Q: What does r²SCAN give for Na4MgNp3N8 in R-3m, rhombohedral?
A: The average Bader charge of Na is 0.84 e, the average Bader charge of Mg is 1.73 e, the average Bader charge of Np is 2.30 e and the average Bader charge of N is -1.50 e.

Q: What does r²SCAN give for La2OSeF2 in P6_3/m, hexagonal?
A: The average Bader charge of La is 2.14 e, the average Bader charge of O is -1.35 e, the average Bader charge of Se is -1.30 e and the average Bader charge of F is -0.82 e.

Q: What does r²SCAN give for TlCd3(CO3)4 in R32, rhombohedral?
A: The average Bader charge of Tl is 1.25 e, the average Bader charge of Cd is 1.46 e, the average Bader charge of C is 2.37 e and the average Bader charge of O is -1.26 e.

Task: estimate the r²SCAN result for Zr2NiPdCu2Ga2 in P-4m2, tetragonal.
Answer: average Bader charge of Zr 1.56 e, average Bader charge of Ni -0.84 e, average Bader charge of Pd -1.10 e, average Bader charge of Cu -0.48 e and average Bader charge of Ga -0.11 e

Q: What does r2SCAN+rVV10 give for Ni(O2)2F2 in Pca21?
A: The average Bader charge of Ni is 1.49 e, the average Bader charge of O is -0.03 e and the average Bader charge of F is -0.69 e.

Task: estimate the r²SCAN result for apatite-type calcium vanadate fluoride.
Answer: average Bader charge of Ca 1.65 e, average Bader charge of V 2.23 e, average Bader charge of O -1.17 e and average Bader charge of F -0.86 e

Task: estimate the r²SCAN result for NiPt in Cm, monoclinic.
Answer: average Bader charge of Ni 0.37 e and average Bader charge of Pt -0.37 e

Q: What does r²SCAN give for CrB-type nickel monoboride?
A: The average Bader charge of Ni is 0.27 e and the average Bader charge of B is -0.27 e.

Task: estimate the r²SCAN result for Ti6Pt7Ga16 in Fm-3m, cubic.
Answer: average Bader charge of Ti 1.19 e, average Bader charge of Pt -1.57 e and average Bader charge of Ga 0.24 e

Task: estimate the r²SCAN result for Ba2NiAsN in P4/mmm, tetragonal.
Answer: average Bader charge of Ba 1.31 e, average Bader charge of Ni 0.19 e, average Bader charge of As -1.42 e and average Bader charge of N -1.39 e

Task: estimate the r2SCAN+rVV10 result for Rb4H3Cl in Cmmm, orthorhombic.
Answer: average Bader charge of Rb 0.79 e, average Bader charge of H -0.78 e and average Bader charge of Cl -0.85 e

Task: estimate the r2SCAN+rVV10 result for Y6AgTe5 in C2/m, monoclinic.
Answer: average Bader charge of Ag -2.37 e, average Bader charge of Y 1.67 e and average Bader charge of Te -1.52 e

Q: What does r2SCAN+U give for V4O3F9 in P1, triclinic?
A: The average Bader charge of V is 2.27 e, the average Bader charge of O is -0.89 e and the average Bader charge of F is -0.71 e.

Task: estimate the r²SCAN result for CaLa2NpN4 in Fmm2, orthorhombic.
Answer: average Bader charge of Ca 1.46 e, average Bader charge of La 1.81 e, average Bader charge of Np 1.99 e and average Bader charge of N -1.77 e

Task: estimate the r²SCAN result for Ca2LaZn2In2 in R-3m, rhombohedral.
Answer: average Bader charge of Ca 1.27 e, average Bader charge of La 1.41 e, average Bader charge of Zn -0.61 e and average Bader charge of In -1.36 e

Task: estimate the r2SCAN+U result for Ag2Cu2F7 in C2/m, monoclinic.
Answer: average Bader charge of Ag 1.06 e, average Bader charge of Cu 1.46 e and average Bader charge of F -0.72 e

Task: estimate the r2SCAN+U result for Sr5Pu5O18 in P-1, triclinic.
Answer: average Bader charge of Sr 1.64 e, average Bader charge of Pu 2.60 e and average Bader charge of O -1.18 e

Q: What does r2SCAN+rVV10 give for AuSn3P in P2_1/m, monoclinic?
A: The average Bader charge of Au is -0.86 e, the average Bader charge of Sn is 0.59 e and the average Bader charge of P is -0.90 e.

Q: What does r²SCAN give for Er2MgGe2 in P4/mbm, tetragonal?
A: The average Bader charge of Er is 1.41 e, the average Bader charge of Mg is 1.06 e and the average Bader charge of Ge is -1.94 e.

Q: What does r2SCAN+rVV10 give for Sr5Sb3 in P6_3/mcm, hexagonal?
A: The average Bader charge of Sr is 1.31 e and the average Bader charge of Sb is -2.08 e.

Q: What does r²SCAN give for NASICON-type RbSn2(PO4)3?
A: The average Bader charge of Rb is 0.90 e, the average Bader charge of Sn is 2.77 e, the average Bader charge of P is 3.91 e and the average Bader charge of O is -1.51 e.

Q: What does r²SCAN give for NbS in Pnma?
A: The average Bader charge of Nb is 1.26 e and the average Bader charge of S is -1.26 e.

Q: What does r²SCAN give for La5Ru2Ir in I4/mcm, tetragonal?
A: The average Bader charge of La is 1.05 e, the average Bader charge of Ru is -1.54 e and the average Bader charge of Ir is -2.16 e.

Task: estimate the r²SCAN result for NaGa2VO6 in C2/c.
Answer: average Bader charge of Na 0.90 e, average Bader charge of Ga 2.00 e, average Bader charge of V 2.28 e and average Bader charge of O -1.20 e